monoclinic HfO2 in P21/c, Zr on Hf's site next to a vacancy of Hf; r²SCAN (remark: Zr_Hf–v_Hf(-4) may not be converged); metastable (3−/4−) defect level above the top of the valence band: 1.04 eV
monoclinic zirconia in P2₁/c, no. 14, complex of a substitutional C impurity at the O site and a substitutional C impurity at the O site (C_O–C_O); PBE0 (remark: a level of C_O–C_O may be missing); metastable (0/−) defect level above the top of the valence band: 4.48 eV; metastable (−/2−) defect level above the top of the valence band: 4.48 eV